Relaxed structures from a DFT study of Hf at the Σ3 (112)[1-10] symmetric tilt grain boundary in fcc Rh

They can include metastable forms and reference structures, such as a clean host or a free molecule. Learned potentials proposed many of the starting structures, and made any amorphous part.

A slab (HfRh127), relaxed in r2SCAN with the first 24 atoms held:
128
Lattice="5.3749 6.5829 0 -5.3749 6.5829 0 0 0 36.99" pbc="T T F"
Rh -4.706 7.118 16.522
Rh -2.018 7.118 16.522
Rh 0.669 7.118 16.522
Rh 3.356 7.118 16.522
Rh -0.675 2.756 17.149
Rh 2.013 2.756 17.149
Rh -0.675 9.339 17.149
Rh 2.013 9.339 17.149
Rh -2.019 4.884 17.958
Rh 0.669 4.884 17.958
Rh 3.357 4.884 17.958
Rh 0.669 11.467 17.958
Rh 0.669 1.593 19.028
Rh -2.018 8.175 19.028
Rh 0.669 8.175 19.028
Rh 3.356 8.175 19.028
Rh -3.362 6.047 19.837
Rh -0.675 6.047 19.837
Rh 2.013 6.048 19.837
Rh 4.7 6.047 19.837
Rh -2.019 3.826 20.464
Rh 0.669 3.826 20.464
Rh -2.018 10.409 20.464
Rh 0.669 10.409 20.464
Rh -3.363 5.001 6.495
Rh -0.675 5.001 6.495
Rh 2.012 5.001 6.495
Rh -0.675 11.584 6.495
Rh -4.708 7.144 7.213
Rh -2.021 7.144 7.213
Rh 0.667 7.144 7.213
Rh 3.354 7.144 7.213
Rh -0.676 2.735 7.858
Rh 2.012 2.735 7.858
Rh -0.676 9.318 7.858
Rh 2.012 9.318 7.858
Rh -2.019 4.939 8.712
Rh 0.668 4.939 8.712
Rh 3.356 4.939 8.712
Rh 0.668 11.522 8.712
Rh -3.364 7.162 9.508
Rh -0.676 7.162 9.508
Rh 2.011 7.162 9.508
Rh 4.699 7.162 9.508
Rh -2.019 2.76 10.219
Rh 0.669 2.761 10.219
Rh -2.019 9.343 10.219
Rh 0.669 9.343 10.219
Rh -3.362 4.942 11.01
Rh -0.675 4.942 11.01
Rh 2.013 4.942 11.011
Rh -0.675 11.524 11.011
Rh -4.706 7.134 11.807
Rh -2.019 7.134 11.807
Rh 0.669 7.134 11.807
Rh 3.356 7.134 11.807
Rh -0.675 2.757 12.542
Rh 2.013 2.757 12.542
Rh -0.675 9.34 12.542
Rh 2.013 9.34 12.542
Rh -2.019 4.953 13.347
Rh 0.669 4.953 13.348
Rh 3.356 4.953 13.347
Rh 0.669 11.536 13.347
Rh -3.363 7.14 14.148
Rh -0.675 7.14 14.148
Rh 2.013 7.14 14.148
Rh 4.7 7.14 14.148
Rh -2.018 2.742 14.848
Rh 0.669 2.742 14.848
Rh -2.018 9.325 14.848
Rh 0.669 9.325 14.848
Rh -3.362 4.951 15.678
Rh -0.675 4.951 15.678
Rh 2.013 4.951 15.678
Rh -0.675 11.534 15.678
Rh -0.674 1.658 21.308
Rh -3.361 8.243 21.305
Rh -0.676 8.243 21.305
Rh 2.012 8.241 21.308
Rh -4.704 6.03 22.137
Rh -2.019 6.037 22.14
Rh 0.667 6.03 22.137
Rh 3.356 6.034 22.143
Rh 2.013 3.847 22.842
Rh -0.676 3.851 22.837
Rh -0.675 10.43 22.842
Rh 2.014 10.434 22.838
Rh 0.658 1.662 23.617
Rh -2.019 8.245 23.644
Rh 0.679 8.246 23.617
Rh 3.356 8.242 23.643
Rh -3.359 6.048 24.445
Rh -0.678 6.048 24.445
Rh 2.008 6.046 24.452
Rh 4.705 6.046 24.452
Rh -2.018 3.817 25.167
Rh 0.67 3.846 25.186
Rh -2.018 10.413 25.197
Rh 0.668 10.428 25.186
Rh -0.677 1.648 25.983
Rh -3.373 8.236 25.965
Rh -0.664 8.235 25.964
Rh 2.014 8.231 25.984
Rh -2.019 6.037 26.781
Rh -4.678 6.081 26.768
Rh 0.641 6.081 26.768
Rh 3.356 6.053 26.774
Rh -0.675 3.867 27.481
Rh 2.006 3.883 27.494
Rh 2.012 10.45 27.482
Rh -0.669 10.466 27.494
Rh 0.655 1.643 28.301
Rh 0.681 8.227 28.303
Rh 3.356 8.227 28.291
Hf -2.019 8.253 28.364
Rh 2.002 6.02 29.125
Rh 4.707 6.021 29.124
Rh -3.389 5.983 29.154
Rh -0.651 5.983 29.153
Rh -2.019 3.84 29.768
Rh 0.696 3.804 29.807
Rh 0.638 10.388 29.808
Rh -2.02 10.461 29.855
Rh -0.699 1.69 30.518
Rh 2.036 8.275 30.517
Rh -3.398 8.263 30.577
Rh -0.639 8.264 30.577

A slab (HfRh127), relaxed in r2SCAN with the first 24 atoms held:
128
Lattice="5.3749 6.5829 0 -5.3749 6.5829 0 0 0 36.99" pbc="T T F"
Rh -4.706 7.118 16.522
Rh -2.018 7.118 16.522
Rh 0.669 7.118 16.522
Rh 3.356 7.118 16.522
Rh -0.675 2.756 17.149
Rh 2.013 2.756 17.149
Rh -0.675 9.339 17.149
Rh 2.013 9.339 17.149
Rh -2.019 4.884 17.958
Rh 0.669 4.884 17.958
Rh 3.357 4.884 17.958
Rh 0.669 11.467 17.958
Rh 0.669 1.593 19.028
Rh -2.018 8.175 19.028
Rh 0.669 8.175 19.028
Rh 3.356 8.175 19.028
Rh -3.362 6.047 19.837
Rh -0.675 6.047 19.837
Rh 2.013 6.048 19.837
Rh 4.7 6.047 19.837
Rh -2.019 3.826 20.464
Rh 0.669 3.826 20.464
Rh -2.018 10.409 20.464
Rh 0.669 10.409 20.464
Rh -3.363 5.002 6.496
Rh -0.675 5.002 6.496
Rh 2.012 5.002 6.497
Rh -0.675 11.585 6.497
Rh -4.708 7.144 7.215
Rh -2.021 7.144 7.215
Rh 0.667 7.144 7.215
Rh 3.354 7.144 7.215
Rh -0.676 2.735 7.86
Rh 2.012 2.735 7.86
Rh -0.676 9.318 7.86
Rh 2.012 9.318 7.86
Rh -2.019 4.94 8.713
Rh 0.668 4.94 8.713
Rh 3.356 4.94 8.714
Rh 0.668 11.523 8.713
Rh -3.364 7.162 9.509
Rh -0.676 7.162 9.509
Rh 2.011 7.163 9.509
Rh 4.699 7.163 9.509
Rh -2.019 2.761 10.22
Rh 0.669 2.761 10.22
Rh -2.019 9.344 10.22
Rh 0.669 9.344 10.22
Rh -3.362 4.942 11.012
Rh -0.675 4.942 11.012
Rh 2.013 4.942 11.012
Rh -0.675 11.525 11.012
Rh -4.706 7.134 11.808
Rh -2.019 7.134 11.808
Rh 0.669 7.134 11.808
Rh 3.356 7.134 11.808
Rh -0.675 2.757 12.543
Rh 2.013 2.757 12.543
Rh -0.675 9.34 12.543
Rh 2.013 9.34 12.543
Rh -2.019 4.953 13.348
Rh 0.669 4.953 13.348
Rh 3.356 4.953 13.348
Rh 0.669 11.536 13.348
Rh -3.362 7.14 14.149
Rh -0.675 7.14 14.149
Rh 2.013 7.14 14.149
Rh 4.7 7.14 14.149
Rh -2.019 2.742 14.849
Rh 0.669 2.742 14.848
Rh -2.019 9.324 14.849
Rh 0.669 9.325 14.848
Rh -3.362 4.95 15.678
Rh -0.675 4.95 15.678
Rh 2.013 4.95 15.678
Rh -0.675 11.533 15.678
Rh -0.675 1.658 21.309
Rh -3.362 8.242 21.308
Rh -0.676 8.242 21.308
Rh 2.012 8.241 21.309
Rh -4.708 6.033 22.132
Rh -2.018 6.036 22.133
Rh 0.671 6.033 22.132
Rh 3.356 6.031 22.134
Rh -0.675 3.849 22.836
Rh 2.015 3.847 22.837
Rh -0.678 10.43 22.837
Rh 2.013 10.431 22.836
Rh 0.671 1.657 23.64
Rh -2.019 8.248 23.647
Rh 0.666 8.24 23.64
Rh 3.356 8.242 23.643
Rh 2.014 6.045 24.444
Rh 4.699 6.045 24.444
Rh -3.363 6.053 24.435
Rh -0.674 6.053 24.434
Rh 0.677 10.427 25.15
Rh -2.019 3.846 25.174
Rh 0.659 3.844 25.15
Rh -2.019 10.432 25.194
Rh -0.67 1.654 25.979
Rh -3.357 8.241 25.98
Rh -0.681 8.24 25.98
Rh 2.007 8.236 25.979
Rh -2.019 6.027 26.744
Rh 3.356 6.044 26.778
Rh -4.703 6.053 26.758
Rh 0.666 6.053 26.758
Rh -0.67 3.87 27.461
Rh 2.023 3.869 27.531
Rh -0.687 10.452 27.53
Rh 2.005 10.454 27.462
Rh 0.692 1.673 28.283
Rh -2.02 8.234 28.297
Rh 3.355 8.242 28.275
Rh 0.644 8.256 28.283
Rh -3.361 6.011 29.093
Rh -0.678 6.01 29.093
Rh 2.009 6.062 29.099
Rh 4.702 6.063 29.1
Rh 0.621 3.831 29.796
Rh -2.021 3.861 29.786
Rh 0.712 10.414 29.796
Hf -2.021 10.437 29.964
Rh -0.7 1.704 30.514
Rh -3.397 8.253 30.542
Rh -0.642 8.252 30.542
Rh 2.035 8.287 30.514
